First-principles data

Calculations on Ca$_2$PoBr$_2$ [R$\bar{3}$m] with rev-vdW-DF2 yield an E$_{hull}$ (compound itself excluded from the hull) of 21 meV atom⁻¹. With r2SCAN+U+rVV10, we obtain for manganese(II) iodide (MnI$_2$) [Pnnm] an E$_{hull}$ (compound itself excluded from the hull) of 57 meV atom⁻¹. Calculations on Sc$_4$In$_2$TeO$_{12}$ [P1] with r2SCAN meta-GGA yield an E$_{hull}$ (compound itself excluded from the hull) of 17 meV atom⁻¹. Calculations on Ti$_4$Ni$_3$ [P6/mmm] with r2SCAN meta-GGA yield an E$_{hull}$ (compound itself excluded from the hull) of 30 meV atom⁻¹ and an electronic density of states at the Fermi level N(E$_F$) of 0.90 per eV per atom. Calculations on Na$_4$MoFe$_2$As$_4$ [P$\bar{4}$2m] with r2SCAN+rVV10 yield an E$_{hull}$ (compound itself excluded from the hull) of 13 meV atom⁻¹. Calculations on calcium carbonate-IIIb with r2SCAN meta-GGA yield an E$_{hull}$ (compound itself excluded from the hull) of 6 meV atom⁻¹. With r2SCAN meta-GGA, we obtain for Lu$_2$ThS$_4$ [P2/m] an E$_{hull}$ (compound itself excluded from the hull) of 30 meV atom⁻¹ and an electronic density of states at the Fermi level N(E$_F$) of 0.36 per eV per atom. With r2SCAN meta-GGA, we obtain for thallium niobate (TlNbO$_3$) [Ima2] an E$_{hull}$ (compound itself excluded from the hull) of -31 meV atom⁻¹. Calculations on Ta$_4$FeNiB$_4$ [P4/mnc] with r2SCAN meta-GGA yield an E$_{hull}$ (compound itself excluded from the hull) of 42 meV atom⁻¹ and an electronic density of states at the Fermi level N(E$_F$) of 0.36 per eV per atom. Calculations on ordered K$_{0.5}$Na$_{0.5}$InTe$_2$ [I422] with r2SCAN meta-GGA yield an E$_{hull}$ (compound itself excluded from the hull) of 10 meV atom⁻¹. Calculations on MgMoO$_3$(SeO$_3$) [P2$_1$3] with r2SCAN+U yield an E$_{hull}$ (compound itself excluded from the hull) of 21 meV atom⁻¹. With r2SCAN meta-GGA, we obtain for CsRbInGa$_2$ [I4/mmm] an E$_{hull}$ (compound itself excluded from the hull) of 13 meV atom⁻¹. With r2SCAN+rVV10, we obtain for BaGa2SnSe6 [P1] an E$_{hull}$ (compound itself excluded from the hull) of 27 meV atom⁻¹. With r2SCAN meta-GGA, we obtain for copper zinc germanium selenide (Cu$_2$ZnGeSe$_4$) [P$\bar{4}$2c] an E$_{hull}$ (compound itself excluded from the hull) of 3 meV atom⁻¹ and a cohesive energy per atom of 3.35 eV atom⁻¹. With HSE06 hybrid DFT, we obtain for LuHfNbO$_6$ [Pc] an E$_{hull}$ (compound itself excluded from the hull) of 37 meV atom⁻¹. With r2SCAN+U, we obtain for manganese orthogermanate (Mn$_2$GeO$_4$) [I$\bar{4}$2d] an E$_{hull}$ (compound itself excluded from the hull) of 6 meV atom⁻¹.